[DFT-r2SCAN] RbYbHfF7 (Cmcm): field gradient Vzz (Rb) = -4.52 ×10²¹ V/m², field gradient's asymmetry (Rb) = 0.55, quadrupole coupling size (Rb) = 14.6 MHz, highest NQR line (Rb) = 7.65 MHz, field gradient Vzz (Hf) = -4.95 ×10²¹ V/m², field gradient's asymmetry (Hf) = 0.27
[DFT-r2SCAN] Sr3Co3N5 (P-1): formation energy = -0.4 eV per atom
[DFT-r2SCAN] TiV₃Ga₂ (C2/m): mean Bader basin volume (Ti) = 11.7 Å³, mean Bader basin volume (V) = 13.1 Å³, mean Bader basin volume (Ga) = 18.1 Å³
[DFT-r2SCAN] Ni₄Cu (I4/m): permittivity at 633 nm (ε1) = -15, permittivity at 633 nm (ε2) = 20
[DFT-r2SCAN] Sc2Ir3Al (P63/mmc): width of hyperbolic range = 0.00 eV, mean interband ε2 from 800 to 2500 nm = 48
[DFT-r2SCAN] YTiGa (P4/nmm): width of hyperbolic range = 0.00 eV, mean interband ε2 from 800 to 2500 nm = 23
[DFT-r2SCAN] low-temperature tetragonal La₂NiO₄: mean spins with what they induce (Ni) = 1.82 μB
[DFT-r2SCAN] Hf2Zn3Ga3 (Pmmm): reflectance (450 nm) = 57 %, reflectance (550 nm) = 55 %, reflectance (633 nm) = 52 %, reflectance (650 nm) = 51 %